Calculated properties

1. reaction SiH2I2* → SiHI2* + H* on Si-terminated CoSi2(111) precovered with 2.7 Me-amd per nm², 1.49 nm² cell, Me-amd: N,N'-dimethylacetamidinate: RPBE//rev-vdW-DF2 (remark: the layer rearranges into a lower form than its reference; the layer rearranges into a higher form than its reference, and a lower one may exist; the layer has a lower arrangement that the search missed; the barrier may be too low, as DFT didn't follow the whole path) reverse activation barrier from the separately adsorbed products 1.09 eV
2. Ni(CH2CHCH2)2 adsorbed at 8.6 SiCl nm⁻² precoverage on the Ni-terminated δ-Ni2Si(100) surface (axes b<a<c), in-plane cell area 1.05 nm²: optB88-vdW//rev-vdW-DF2 (remark: the same calculation in rev-vdW-DF2 missed its lab check on clean surfaces; the layer has a lower arrangement that the search missed; the clean surface was searched harder than the layer; it binds differently on the clean surface) change in adsorption energy from the clean surface (positive if weaker) 2.26 eV
3. gas-phase reaction NbH3Cl2 + H2 → NbH4Cl + HCl: collision-limit rate theory on CCSD(T)//ωB97X-D3(BJ) (remark: the same calculation in ωB97M-V missed its lab check on rates; no saddle was found, and the real rate may be far lower) log10 of an upper bound on the rate constant in cm³ molecule⁻¹ s⁻¹ (100 °C, high-pressure limit) -36.4, log10 of an upper bound on the rate constant in cm³ molecule⁻¹ s⁻¹ (200 °C, high-pressure limit) -30.3, log10 of an upper bound on the rate constant in cm³ molecule⁻¹ s⁻¹ (300 °C, high-pressure limit) -26.3, log10 of an upper bound on the rate constant in cm³ molecule⁻¹ s⁻¹ (400 °C, high-pressure limit) -23.5
4. 4H-carborundum, substitutional W on the Si site (W_Si), 4H, Si_k site, q=+1, 1 unpaired e⁻, without carrier scattering, Nd = 1×10²⁰ cm⁻³, 300 K, single-mode relaxation-time approximation: r2SCAN + T-matrix and Boltzmann transport (remark: this method missed its lab check on dopants that give free carriers; the defect's scattering is probably a little low; leaves out scattering by the defect's spin or reorientation; rough, as its electronic state depends on the k-points) phonon frequency (below which 50% of the heat is carried) 5.2 THz, phonon mean free path (below which 50% of the heat is carried) 100 nm
5. monoclinic ZrO2 (space group P21/c), Al on Zr's site next to N on O's site, charge -1, spin 1/2, on the O site with 3 Zr at a mean 2.09 Å, about C1 symmetry, nucleus: N with 1 Al at 2.00 Å and 2 Zr at 2.20 to 2.22 Å, part of the defect and with the most spin: DD-PBE0 on HSE06 geometries (remark: this charge is never the stable one) isotropic ¹⁴N hyperfine coupling a 18.8 MHz, axial ¹⁴N hyperfine coupling b (A∥ = a + 2b) 37.2 MHz, quadrupole coupling eQVzz/h of ¹⁴N 6.10 MHz, net spin on the atom (in its Voronoi cell) 0.877 electrons
6. amorphous In-Zn oxide (In:Zn = 2:1), O atom (of a hydroxyl; neighbours Zn at 2.14 Å (which has 5 O), In at 2.17 Å (6 O), In at 2.22 Å (6 O); H at 0.980 Å; 0.98 Å from the defect) at interstitial H (charge +1; as a hydroxyl; nearest metals In at 2.6 Å, In at 2.6 Å, Zn at 2.7 Å, Zn at 2.8 Å and Zn at 3.0 Å), 1 eV broadening, energy scale calibrated to ZnO's measured peak: LAK with a full core hole on r2SCAN geometries (remark: not checked against measurements; a learned potential made the glass; includes a lasting rearrangement of the glass) peak cross-section of the O K-edge absorption (1st of 2 peaks) 1.53 Mb, peak cross-section of the O K-edge absorption (2nd of 2 peaks) 0.78 Mb
7. hexafluorobutadiene adsorbed on amorphous HfO2 with 6.7 F per nm², coverage 0.84 per nm², intact: r2SCAN+rVV10 (remark: not checked against measurements; one small patch, and a learned potential made the glass; the surface is metastable, as it has a lower form) adsorption energy (negative if bound) -0.96 eV
8. the reaction SiH3Cl* → SiH3* + Cl* on Ru/Si-terminated CsCl-type RuSi(110) precovered with 2.1 tmm per nm², 0.97 nm² cell, tmm: trimethylenemethane: rev-vdW-DF2 (remark: this method missed its lab check on clean surfaces' barriers; it may split as it lands; the barrier may be too high, as the path starts above the reactants' lowest state; the path may rise further; only an estimate, as no saddle converged) activation barrier from the adsorbed reactant 0.64 eV
9. hafnium zirconate (space group #7), substitutional Co on the Hf site (Co_Hf), polar orthorhombic phase, Hf and Zr in alternate (001) planes, charge 0, spin 5/2, about C1 symmetry, nucleus: O with 1 Co at 2.05 Å, 2 Zr at 2.13 to 2.25 Å and 1 Hf at 2.26 Å, 2.05 Å from the atom with the most spin: HSE06 (remark: a lower, rearranged state exists) principal ¹⁷O hyperfine value (smallest in size) -6.19 MHz, principal ¹⁷O hyperfine value (middle in size) -7.26 MHz, principal ¹⁷O hyperfine value (largest in size) -18.9 MHz, core-polarization part of the isotropic ¹⁷O hyperfine coupling 3.81 MHz
10. indium-doped wurtzite Zn0.67Mg0.33O (4.17% of the cation sites) with 2.08% compensating cation vacancies, fully relaxed, one Zn29Mg16In2O48 SQS, lowest unconstrained polarization switching pathway found for 48 f.u.: LDA (remark: not checked against measurements) switching barrier 28.9 meV per formula unit
11. single Co adatom on bare rutile TiO2(110): r2SCAN+rVV10 (remark: this method missed its lab check on metal adatoms; the adatom is metastable, as it's lower once it enters or rearranges the surface; may depend on the cell and k-mesh; depends on the slab's thickness) adsorption energy from the free atom (negative if bound) -2.850 eV
12. rutile GeO2 (space group P42/mnm), Mn on Ge's site: r²SCAN distance from the Mn atom to its nearest neighbour, O (charge 0) 1.88 Å, displacement of the Mn atom from the lattice site (charge 0) 0.00 Å
13. amorphous indium-zinc oxide (1:2 In:Zn), metal with a share of the trapped electrons at an O vacancy holding one H (charge -1; with two electrons trapped on metals): LAK ΔSCF on r2SCAN geometries (remark: not checked against measurements; a learned potential made the glass; without the cell's charged background, about 0.2 eV higher per unit of positive charge; most sites may ionize in a larger cell; some sites include a lasting rearrangement of the glass; most sites are probably less stable than at charge +1) core-level Zn 2p binding-energy shift (relative to its element's mean in the defect-free film, lowest of 19 sites where that is Zn) -0.58 eV, core-level Zn 2p binding-energy shift (relative to its element's mean in the defect-free film, highest of 19 sites where that is Zn) 0.78 eV, core-level Zn 2p binding-energy shift (relative to its element's mean in the defect-free film, mean over the 4 sites where it's bonded to 2 O) 0.01 eV, core-level Zn 2p binding-energy shift (relative to its element's mean in the defect-free film, mean over the 15 sites where it's bonded to 3 O) -0.07 eV
14. non-crystalline GeSe2, reaction Ge-Se + H2S → Ge-SH + H-Se of one molecule with one Ge-Se bond, single 2.4 Å bond picked for low TS energy, attacked Ge 4-fold coordinated by Se, leaving Se 2-fold coordinated by Ge, bond angle at that Se 81°: r2SCAN+rVV10 (remark: not checked against measurements; a learned potential made the glass) energy of the molecule beside the bond before it reacts (relative to the free gas and the empty glass) -0.43 eV
15. vacancy-compensated Y-doped Pca2₁ HfO2, Y on 6.25% of cation sites and vacancies on 1.56% of O sites, (111) epitaxial film, biaxial strain of +2%, alloy modelled by one Hf30Y2O63 SQS, spatially uniform switching where the spacer layers turn polar and the polar layers turn into spacers: HSE06 on r2SCAN+rVV10 geometries (remark: another path to the same state is lower) calculated band gap (at the transition state) 5.14 eV
16. bare WC(0001), ending in W, ordered monolayer of the phosphonic acid C12H27O3P (R-PO(OH)2 → RPO3H* + ½ H2, R = dodecyl), packing density 3.42 molecules/nm², 1 per supercell: optB88-vdW on rev-vdW-DF2 geometries (remark: not checked against measurements; noisy by about 0.05 eV) work function of the uncoated surface 5.08 eV
17. amorphous oxide with a metal composition of In:Ga:Zn = 10:1:1, O atom (bonded to 3 In; 3.44 Å from the defect) at an O vacancy (charge 0; the missing O was bonded to 4 In; nearest metals In at 1.8 Å, In at 2.0 Å, In at 2.4 Å, In at 2.7 Å and In at 3.9 Å): r²SCAN (remark: not checked against measurements; a learned potential made the glass; with the core hole its sign may differ) initial-state O 1s binding-energy shift (relative to its element's mean in the defect-free film) -0.45 eV, initial-state O 1s binding-energy shift (relative to the same atom without the defect) 0.11 eV
18. O/Ru(0001) at θ = 1/4 ML, hcp hollow sites, (2×2), band of the rock of CH3 bonded to N (mixed with the antisymmetric N-C stretch of CH3 bonded to N; the 2nd highest in wavenumber of 3 such; 2 modes per cell) at the reacting site after the step SiMe3(NMe2) → SiMe3* + NMe2*, in-plane cell area of 1.0 nm²: r2SCAN+rVV10 (remark: such values missed their lab check in r2SCAN+rVV10; the product may have lower forms) harmonic wavenumber (intensity-weighted mean) 1131 cm-1
19. beta-gallium sesquioxide, O–H complex (O_i–H_i), μ_tot(q = 0) = 1 μB, μ_tot(q = -1) = 0 μB, q = 0 in a metastable atomic configuration: r²SCAN (remark: one charge is never the lowest (negative U); from an extrapolated curve; such values missed their lab check) relaxation energy (charge 0, from the geometry of charge -1) 1.05 eV, Huang Rhys factor (charge 0, from the geometry of charge -1) 38
20. a shorted capacitor of wurtzite Al0.67Sc0.33N (0001) between Pt(111) electrodes, 8 cation planes thick, ordered alloy with zigzag chains of the rarer cation, fcc Pt strained to fit the film, abrupt single-domain model, with Nb in place of the metal of the electrode's first plane at its top interface: r2SCAN+rVV10 (remark: not checked against measurements; an electrode reconstructed; such voltages were far off in lab checks, mostly with the wrong sign) built-in voltage (top electron barrier minus bottom, at zero displacement field) -0.76 V
21. TiF4 adsorbed on the Al-terminated (110) face of Al3Ti after preadsorption of 3.6 CH3CH(CH2)CH3 species per nm², in-plane cell area 1.4 nm²: RPBE//rev-vdW-DF2 (remark: the same calculation in rev-vdW-DF2 missed its lab check on clean surfaces) adsorption energy (negative if bound) 0.21 eV, change in adsorption energy from the clean surface (positive if weaker) 1.45 eV
22. clean p(2×2)-reconstructed Si(100) surface with asymmetric (buckled) dimers after uptake of 0.8 S atoms/nm², reaction 1/2 S2(g) → S(surface), surface area of 1.18 nm² per cell: HSE06//r2SCAN+rVV10 (remark: r2SCAN+rVV10 missed its lab check on metals) mean reaction energy (from zero up to this coverage) -2.45 eV
23. water-induced Si–Ge bond scission in aqueous SiH2(GeH3)-GeH3 (a molecular model of SiGe), no additional explicit waters, 1 M etchant, direct pathway without adduct formation: ωB97M-V/SMD//B3LYP-D4 (remark: this method missed its lab check; ωB97M-V's barriers for Ge and SiGe are far above those from measured etch rates) gas-phase electronic part of the Gibbs energy barrier at 25 °C 168.4 kJ/mol, continuum solvation part of the Gibbs energy barrier at 25 °C -35.5 kJ/mol, zero-point part of the Gibbs energy barrier at 25 °C 4.3 kJ/mol, thermal enthalpy part of the Gibbs energy barrier at 25 °C -2.3 kJ/mol, entropic (-TΔS) part of the Gibbs energy barrier at 25 °C 26.2 kJ/mol
24. initially bare GaN(10-10), after replacing 2 N by 3 O at 2.0 places per nm², reaction 2 N(surface) + 3/2 O2(g) → 3 O(surface) + N2(g), 0.99 nm² cell: RPBE//r2SCAN+rVV10 (remark: not checked against measurements) mean reaction energy (from zero up to this coverage) -8.28 eV
25. wet-etch step in which aqueous OH⁻ breaks the Si-N bond of the SiCN cluster model SiF3-N(CH3)SiH3, 3 additional explicit H₂O, etchant at 1 mol L⁻¹, associative reaction path: PBE0-D3(BJ)/SMD//B3LYP-D4 (remark: this method missed its lab check; ωB97M-V's Si-N barriers are far below those from measured etch rates) Gibbs energy barrier at 25 °C (largest rise from the reactants or any minimum reached first) 42.0 kJ/mol, log10 of the Eyring rate per bond in s⁻¹ (25 °C, 1 mol/L of etchant) 5.4
26. Ir(CH2CHCH2)(CO)3 adsorbed on Ir(111) precovered with 3.1 CH2CHCH2 per nm², 1.61 nm² cell: optB88-vdW//rev-vdW-DF2 (remark: the same calculation in rev-vdW-DF2 missed its lab check on clean surfaces; a bond is so stretched that an adsorbate may be little more than its pieces; a ligand is bound by another atom than usual; an adsorbed state may be short-lived; it may split as it lands) change in adsorption energy from the clean surface (positive if weaker) 0.95 eV
27. hafnon (hafnium(IV) silicate), Y–P complex (Y_Hf–P_Si), charge state 0, C_2v symmetry: r²SCAN mean distance from P to 4 O neighbours (for the defect's P) 1.537 Å, net spin moment 0 μB
28. wz-Al0.75Sc0.25N:Zn,Hf with 2.08% Zn and 2.08% Hf as percentages of all cation sites, fully relaxed, one Al34Sc12HfZnN48 SQS, lowest unconstrained polarization switching pathway found for 48 f.u.: PBEsol (remark: not checked against measurements) switching barrier 66.4 meV per formula unit
29. gas-phase reaction Hf(CH3O)4 + PH3 → Hf(CH3O)3(PH2) + CH3OH: ωB97X-D3(BJ) Hf-P distance (new bond in the first product) 2.60 Å, Hf-P Mayer bond order (new bond in the first product) 0.94, Hirshfeld charge on the Hf in the first product 0.78 e, H-O distance (new bond in the second product) 0.96 Å, H-O Mayer bond order (new bond in the second product) 0.98
30. Ag_Si in tetragonal MoSi2(110) (Mo/Si termination, site depth 2.3 Å): rev-vdW-DF2 (remark: this method missed its lab check on pure metals) substitution energy (Ag taken from solid Ag, Si returned to solid Si) 3.05 eV
31. Ga vacancy with added 3 H near the interface of Si3N4 on the polar faces of Al0.25Ga0.75N, interface 1: metal-face Al0.25Ga0.75N(0001)/Si3N4, 3.2 Å into Al0.25Ga0.75N: HSE06 (remark: one site in one model; the defect moves or rebonds away from this site; not checked against measurements) binding energy (positive if bound) relative to 3 separate atoms of interstitial H 5.8 Å into the Al0.25Ga0.75N (Fermi level at the VBM of Al0.25Ga0.75N) -0.47 eV
32. amorphous indium-zinc oxide (1:5 In:Zn), O atom (neighbours Zn at 1.98 Å (which has 4 O), Zn at 2.00 Å (4 O), Zn at 2.11 Å (2 O), In at 2.11 Å (5 O); H at 2.30 Å; 2.3 Å from the defect) at an O vacancy with one H 2.3 Å away (charge -1; as H on metal; the missing O was bonded to 1 In and 4 Zn; the metals nearest to the vacant site are Zn at 1.5 Å, Zn at 1.7 Å, Zn at 2.0 Å, Zn at 2.4 Å and In at 2.4 Å): r2SCAN ΔSCF (remark: not checked against measurements; a learned potential made the glass; it may ionize in a larger cell; metals trap two of the electrons, and in HSE06 such forms are almost never as stable as charge +1; without the cell's charged background, about 0.2 eV higher per unit of positive charge) core-level O 1s binding-energy shift (relative to its element's mean in the defect-free film) 0.20 eV